{"compound": "NaGeI3", "space_group": "R3c", "method": "hybrid DFT (HSE06)", "calculated energy gap [eV]": 2.2}